Computed values

crystal	symmetry	theory	result
Ba2Pd2Zn	No. 71	r2SCAN	V/N 27 A^3/atom
Mg4Ni3Pd	R-3m	r2SCAN	minimum Mg–Ni interatomic distance 2.60 angstrom; minimum Mg–Pd interatomic distance 2.66 angstrom
RbTbS2	No. 166	r²SCAN+rVV10	electron effective mass m_n* (density of states) 1.3 m0; N_c at 300 K 3.8e+19 cm^-3; CB1–CB2 separation 2.68 eV; effective hole mass 0.86 m0; hole DOS mass m_dh 1.8 m0; VB effective density of states at 300 K 5.8e+19 cm^-3
PdSbO4	No. 109	r2SCAN	calculated band gap 0.0 eV
C13H14Cl2N2O2RuS	No. 2	r²SCAN+rVV10	energy above the convex hull 301 meV/atom; cohesion energy 4.76 eV/atom; ρ_calc 1.85 g/cm³
LiY5Se8	No. 216	r²SCAN+rVV10	calculated direct band gap 2.29 eV
CuSeO3	No. 61	r2SCAN	K_0 63 GPa
Ba4AmIr3O12	No. 12	r2SCAN	energy above the convex hull 0.0 meV/atom; cohesion energy 5.46 eV/atom; ρ_calc 8.81 g/cm³; formation energy per atom including spin-orbit coupling -2.203 eV/atom
Ni2GaTe3	No. 164	r²SCAN+rVV10	unscreened free-electron (Drude) plasma energy 3.28 eV; lowest bare plasma energy over all polarisations 2.56 eV; lowest plasmon frequency 17.51 eV; Q_LSP (−ε′/ε″) at 633 nm 0.39; solar absorptivity of the opaque material 38 %; VLT (10 nm film) 24 %
Cs2PbHg2Te4	No. 12	r²SCAN+rVV10	minimum Hg–Te interatomic distance 2.76 angstrom; minimum Pb–Te interatomic distance 3.27 angstrom; minimum Cs–Te interatomic distance 3.85 angstrom
MgMnPt4Al2	R-3m	r2SCAN	Mn 3d projected DOS at the Fermi level (states/eV per Mn atom) 0.29; Pt 5d projected DOS at the Fermi level (states/eV per Pt atom) 0.35; Al 3p projected DOS at the Fermi level (states/eV per Al atom) 0.37
Mo2RuB2	No. 58	r2SCAN	density of states at the Fermi energy 0.64 per eV per atom
Na7O2I2Cl	I4/mmm	r²SCAN shifted to the HSE06 gap	photon energy at which the direct absorption coefficient reaches 1 μm⁻¹ 3.68 eV; calculated onset–gap separation (E_onset − E_gap) 0.04 eV; photon energy at which the direct absorption coefficient reaches 10 μm⁻¹ 5.37 eV; coefficient of direct absorption for 589 nm light 0.00 per μm; photovoltaic efficiency limit of a 0.5 μm film from direct optical transitions 0.6 %
Sr2PtHfO6	No. 14	r²SCAN shifted to the HSE06 gap	refractive index n (λ → ∞) 2.15; ε_∞ 4.61; real part of the complex refractive index at 589 nm 2.21; Δn (long-wavelength limit) 0.009; optical birefringence at 589 nm 0.009; Abbe no. 26
Y6RhPd2	No. 71	r2SCAN	plasma frequency ω_p 1.77 eV; rms band velocity at the Fermi level 2.04 ×10⁵ m/s; ρλ 35.9 ×10⁻¹⁶ Ω m²; lowest plasma frequency ω_p 1.55 eV; largest principal plasma frequency 2.01 eV; ρ_0λ along the best axis 33.4 ×10⁻¹⁶ Ω m²
Ba2Zn2As2O	No. 194	r2SCAN	Ba 5p orbital occupancy per atom 5.9; centre of gravity of the occupied Ba 5p states with respect to the top of the valence band -12.57 eV; Zn 3d orbital occupancy per atom 10; centre of gravity of the occupied Zn 3d states with respect to the top of the valence band -6.81 eV; As 4s orbital occupancy per atom 1.8; centre of gravity of the occupied As 4s states with respect to the top of the valence band -10.01 eV